First-principles data

Compound  Case  Theory  Remark  Result
WF6(a) + SiH3(a) → WF5(a) + SiH3F(a) on a W(110) surface  -  harmonic transition-state theory on rev-vdW-DF2  this method missed its lab check on barriers; DFT didn't follow the whole path  log10 of the backward rate constant in s⁻¹ (300 °C, per site at unit coverages) -6.2
surface reaction cyclo[CH(SiI2)CHCHCHCH]* → cyclo[CH(SiI)CHCHCHCH]* + I* over the Si-terminated (110) plane of Mo5Si3  -  harmonic transition-state theory on rev-vdW-DF2  this method missed its lab check on barriers; a bond is so stretched that an adsorbate may be little more than its pieces; only an estimate, as no saddle converged  log10 of the backward rate constant in s⁻¹ (300 °C, per site at unit coverages) 3.9
dissociation of AlH(CH3)2* into AlH(CH3)* and CH3* on the Al/Rh-terminated RhAl(110) surface precovered with 15.8 Rh atoms per nm²  supercell area of 1.01 nm²  harmonic transition-state theory on r²SCAN+rVV10//rev-vdW-DF2  the same calculation in rev-vdW-DF2 missed its lab check on clean surfaces' barriers; a bond is so stretched that an adsorbate may be little more than its pieces; a pose with a barely broken bond is lower; an adsorbed state may be short-lived; the barrier may be far too high, as the top wasn't joined to the reactant; no saddle, as the path falls straight to the products  log10 of the backward rate constant in s⁻¹ (300 °C, per site at unit coverages) 4.4
reaction H2* → 2 H* on Ni/Si-terminated NiSi(010) (axes b < a < c)  -  harmonic transition-state theory on RPBE//rev-vdW-DF2  -  log10 of the backward rate constant in s⁻¹ (300 °C, per site at unit coverages) 3.6; log10 of the reaction probability per collision from the gas (300 °C) -6.0
HCOOH* → HCOO* + H* on Ir(111) precovered with 3.9 CO/nm²  supercell area of 1.03 nm²  harmonic transition-state theory on RPBE//rev-vdW-DF2  -  log10 of the backward rate constant in s⁻¹ (300 °C, per site at unit coverages) 7.5
the reaction SiH4* → SiH3* + H* on Co/Si-terminated CoSi(100) precovered with 1.9 (EtCp) per nm²  1.56 nm² cell  harmonic transition-state theory on r²SCAN+rVV10//rev-vdW-DF2  the same calculation in rev-vdW-DF2 missed its lab check on clean surfaces' barriers; the saddle has no imaginary mode on a rigid slab; the saddle is mainly another motion than the bond's breaking; the slab's lower magnetic state isn't used  log10 of the backward rate constant in s⁻¹ (300 °C, per site at unit coverages) 7.7; log10 of the reaction probability per collision from the gas (300 °C, if the layer doesn't block it) 0.0
the reaction Hf(CH3)2(NH3)Cp2* → Hf(CH3)2Cp2* + NH3* on Hf/N-terminated HfN(100)  -  harmonic transition-state theory on rev-vdW-DF2  this method missed its lab check on barriers; an adsorbed state has a lower form, perhaps behind a barrier; no saddle was found on the path  log10 of the backward rate constant in s⁻¹ (300 °C, per site at unit coverages) 13.1
surface reaction MoCl5_ad → MoCl4_ad + Cl_ad on Si-terminated MoSi2(112) (tetragonal phase) in the presence of 5.6 coadsorbed I per nm²  supercell area of 1.24 nm²  harmonic transition-state theory on RPBE//rev-vdW-DF2  the surface itself rearranges; the layer rearranges into a higher form than its reference, and a lower one may exist; the search may have missed a lower arrangement of the layer  log10 of the backward rate constant in s⁻¹ (300 °C, per site at unit coverages) 13.1
N abstraction from N2O* forming NO* and N* on Mo(110) functionalized with 2.3 acac per nm²  1.75 nm² cell, acac: acetylacetonate  harmonic transition-state theory on RPBE//rev-vdW-DF2  the layer has a lower arrangement that the search missed; the barrier may be too high, as the path starts above the reactants' lowest state; the layer rearranges into a higher form than its reference, and a lower one may exist  log10 of the backward rate constant in s⁻¹ (300 °C, per site at unit coverages) -8.6; log10 of the reaction probability per collision from the gas (300 °C, if the layer doesn't block it) 0.0
reaction Rh(CH2CHCHCH2)(Cp)* → Rh(Cp)* + CH2CHCHCH2* on Rh(100)  -  harmonic transition-state theory on rev-vdW-DF2  this method missed its lab check on barriers; it probably has a faster way to split  log10 of the backward rate constant in s⁻¹ (300 °C, per site at unit coverages) 3.2; log10 of the reaction probability per collision from the gas (300 °C) 0.0
reaction TaH2(NH2)Cp2* → TaH(NH2)Cp2* + H* on N-terminated ε-TaN(10-11)  -  harmonic transition-state theory on rev-vdW-DF2  this method missed its lab check on barriers; an adsorbate's ring lies on the surface, and has nearly left its metal; an H atom lies under the surface at this top, so a lower path may exist  log10 of the backward rate constant in s⁻¹ (300 °C, per site at unit coverages) 0.7
reaction Si3H8* → SiH3SiH2* + SiH3* on Si-terminated MnP-type RhSi(011) (axes b < a < c) precovered with 4.4 PF3 per nm²  supercell area of 1.58 nm²  harmonic transition-state theory on r²SCAN+rVV10//rev-vdW-DF2  the same calculation in rev-vdW-DF2 missed its lab check on clean surfaces' barriers; an adsorbed state may be short-lived; only an estimate, as no saddle converged  log10 of the backward rate constant in s⁻¹ (300 °C, per site at unit coverages) 1.0
SiH3N(C(CH3)(NCH(CH3)2))(CH(CH3)2)* decomposition to SiH3* and iPr-amd* on CoSi2(110) with Co/Si termination  iPr-amd: N,N'-diisopropylacetamidinate  harmonic transition-state theory on optB88-vdW//rev-vdW-DF2  the same calculation in rev-vdW-DF2 missed its lab check on barriers; the path may rise further; it probably has a faster way to split; only an estimate, as no saddle converged  log10 of the backward rate constant in s⁻¹ (300 °C, per site at unit coverages) -2.1; log10 of the reaction probability per collision from the gas (300 °C) -0.9
ring ligand loss from adsorbed Ni(cyclo[CCHCHCHCH])(CH2CHCH2) to give Ni(CH2CHCH2)* and cyclo[CCHCHCHCH]* on the Al termination of Ni2Al3(10-11)  -  harmonic transition-state theory on optB88-vdW//rev-vdW-DF2  the same calculation in rev-vdW-DF2 missed its lab check on barriers  log10 of the backward rate constant in s⁻¹ (300 °C, per site at unit coverages) 7.3
reaction Ni(iPr-dad)2* → Ni(iPr-dad)* + iPr-dad* on Ni(111)  iPr-dad: 1,4-diisopropyl-1,4-diazabutadiene  harmonic transition-state theory on RPBE//rev-vdW-DF2  the barrier may be far too high, as the path may not begin at the reactant's lowest pose; DFT didn't follow the whole path  log10 of the backward rate constant in s⁻¹ (300 °C, per site at unit coverages) -7.3; log10 of the reaction probability per collision from the gas (300 °C) -27.6
ZnI* + * → Zn* + I* on Cu(111), with * a surface site  -  harmonic transition-state theory on r²SCAN+rVV10//rev-vdW-DF2  the same calculation in rev-vdW-DF2 missed its lab check on barriers; no saddle was found on the path  log10 of the backward rate constant in s⁻¹ (300 °C, per site at unit coverages) 12.0
the reaction H2* → 2 H* on Ru(10-15) precovered with 1.8 dmpd per nm²  1.69 nm² cell, dmpd: 2,4-dimethylpentadienyl  harmonic transition-state theory on r²SCAN+rVV10//rev-vdW-DF2  the same calculation in rev-vdW-DF2 missed its lab check on clean surfaces' barriers  log10 of the backward rate constant in s⁻¹ (300 °C, per site at unit coverages) 6.1
dissociation of adsorbed SiHCl3 into adsorbed SiHCl2 and Cl on the I-covered, Si-terminated TaSi2(10-12) surface (6.5 I nm⁻²)  supercell area of 1.53 nm²  harmonic transition-state theory on RPBE//rev-vdW-DF2  the surface itself rearranges; the layer rearranges into a higher form than its reference, and a lower one may exist; an adsorbed state may be short-lived; the search may have missed a lower arrangement of the layer  log10 of the backward rate constant in s⁻¹ (300 °C, per site at unit coverages) -0.3
reaction Cu(P(CH3)3)(acac)* → Cu(P(CH3)3)* + acac* on Al-terminated θ-CuAl2(001) precovered with 10.9 Al per nm²  1.83 nm² cell, acac: acetylacetonate  harmonic transition-state theory on RPBE//rev-vdW-DF2  the surface itself rearranges; the layer rearranges into a higher form than its reference, and a lower one may exist; the saddle has no imaginary mode on a rigid slab; an earlier saddle may be higher  log10 of the backward rate constant in s⁻¹ (300 °C, per site at unit coverages) 0.4
the reaction TaF5* → TaF4* + F* on Al-terminated Al3Ta(110) precovered with 2.9 I per nm²  1.4 nm² cell  harmonic transition-state theory on optB88-vdW//rev-vdW-DF2  the same calculation in rev-vdW-DF2 missed its lab check on clean surfaces' barriers  log10 of the backward rate constant in s⁻¹ (300 °C, per site at unit coverages) 10.3; log10 of the reaction probability per collision from the gas (300 °C, if the layer doesn't block it) 0.0
dissociation of SiF4* into SiF3* and F* on the Si-terminated (112) surface of tetragonal WSi2 precovered with 9.6 F atoms/nm²  supercell area of 1.24 nm²  harmonic transition-state theory on r²SCAN+rVV10//rev-vdW-DF2  the same calculation in rev-vdW-DF2 missed its lab check on clean surfaces' barriers; the surface itself rearranges; the layer rearranges into a higher form than its reference, and a lower one may exist; an adsorbed state may be short-lived; may include a further rebuilding of the surface  log10 of the backward rate constant in s⁻¹ (300 °C, per site at unit coverages) 0.2
SiH2Cl2* → SiH2Cl* + Cl* on Ru/Si-terminated RuSi(110) (CsCl-type) with 7.2 Cl per nm² already adsorbed  supercell area of 0.97 nm²  harmonic transition-state theory on rev-vdW-DF2  this method missed its lab check on clean surfaces' barriers; the saddle has no imaginary mode on a rigid slab; the surface itself rearranges; the layer rearranges into a higher form than its reference, and a lower one may exist; the saddle is mainly another motion than the bond's breaking  log10 of the backward rate constant in s⁻¹ (300 °C, per site at unit coverages) 8.1; log10 of the reaction probability per collision from the gas (300 °C, if the layer doesn't block it) -6.4
elementary step Al(CH3)2Cl* + RuF5* → Al(CH3)2ClF* + RuF4* on Al/Ru-terminated RuAl(110)  -  harmonic transition-state theory on optB88-vdW//rev-vdW-DF2  the same calculation in rev-vdW-DF2 missed its lab check on barriers; an adsorbate has partly split; the path may rise further; only an estimate, as no saddle converged; further bonds break past the saddle  log10 of the backward rate constant in s⁻¹ (300 °C, per site at unit coverages) -1.1
cleavage of cyclo[CH(SiI3)CHCHCHCH]* into C5H5* and SiI3* on the Si-terminated (021) facet of C49-phase TiSi2 (cell edges a < c < b)  -  harmonic transition-state theory on RPBE//rev-vdW-DF2  the surface itself rearranges; an adsorbate has partly split  log10 of the backward rate constant in s⁻¹ (300 °C, per site at unit coverages) 2.7